a-SiO₂ (4.1 Si-CH₃/nm²), F atom (in a molecule with no bond to the surface; bonded to C; one of 3 alike) of intact adsorbed CF3COOH, adsorbed at a surface density of 0.69 × 10¹⁴ per cm² by HSE06 ΔSCF on r²SCAN+rVV10 geometries (remark: its lab check passed, but had no case like this; one small patch, and a learned potential made the glass) -> F 1s core-level binding energy (CLBE, from the surface's pre-adsorption vacuum level, aligned to one measured peak) 693.43 eV
4H-SiC(0001), with one H on each top Si atom, etch step (*C)3SiH + H2O(g) → (*C)3Si(OH) + H2(g) (H2O replacing H), 0.98 nm² cell by transition-state theory on rev-vdW-DF2//r²SCAN+rVV10 (remark: r2SCAN+rVV10 missed its lab check on barriers; on the hexagonally stacked one of this polytype's two terraces) -> log₁₀[r(1 Torr, 25 °C)/s⁻¹] for reaction from the gas phase (r per free site) -22.3, log₁₀[r(1 Torr, 250 °C)/s⁻¹] for reaction from the gas phase (r per free site) -11.8, log₁₀[r(1 Torr, 600 °C)/s⁻¹] for reaction from the gas phase (r per free site) -6.1, log10 k (k in s⁻¹, reaction from the adsorbed state, 25 °C) -16.2
molybdenum monocarbide (space group P6̄m2, No. 187), vacancy-assisted Co migration, C-site substitutional–vacancy pair, vacancy also on the C site by HSE06 on r²SCAN geometries (remark: not checked against measurements; activation energies built on it missed their lab check) -> upper limit of the migration energy within the (001) plane 2.66 eV
amorphous InGaZnO4, In atom (bonded to 5 O and 1 H; to 6 O without the defect; 1.90 Å from the defect) at interstitial H (charge -1; as H on metal; nearest metals In at 1.9 Å, In at 1.9 Å, Ga at 2.8 Å, Ga at 2.8 Å and Zn at 3.2 Å) by r2SCAN (remark: not checked against measurements; a learned potential made the glass; usually not the lowest form at this charge; includes a lasting rearrangement of the glass; without the cell's charged background, about 0.2 eV higher per unit of positive charge; with the core hole its sign may differ) -> In 1s binding energy shift without final-state effects, relative to the In average in the defect-free film -0.08 eV, initial-state indium 1s core-electron binding energy minus that of the same atom without the defect 0.13 eV
D019 MoRh₃, (101̄0) surface orientation, [0001] transport direction, no grain boundaries, purely diffuse surface scattering by r²SCAN + a Boltzmann size-effect model (remark: not checked against measurements; its bulk resistivity comes from a calculation that missed its lab check) -> electrical resistivity as a 5 nm thin film at 295 K 25.2 micro-ohm cm, electrical resistivity as a 10 nm thin film at 295 K 22.5 micro-ohm cm, electrical resistivity as a 20 nm thin film at 295 K 20.9 micro-ohm cm
solid Cr(hfac)3, 4 formula units per primitive cell of the P21/c molecular crystal by rev-vdW-DF2 -> ρ 2.074 g/cm3, unique-axis lattice constant 12.930 Å
H/Si(001)-(2×1), H-covered everywhere but the reaction site, reaction NH3(g) → NH2* + H* (dissociative adsorption; NH2 goes to the Si atom and H to the Ge atom) at the two atoms of one dimer (bare Si and bare Ge), surface cell area 2.36 nm² by r²SCAN+rVV10 (remark: not checked against measurements) -> ΔE_ads before reaction (negative if bound) -1.46 eV, energy of the product relative to the separated reactants -2.09 eV
SiHI* dissociation into SiI* and H* on the Si-terminated C49-TiSi₂(021) surface (a < c < b) by RPBE//rev-vdW-DF2 -> activation energy from the adsorbed reactant 0.29 eV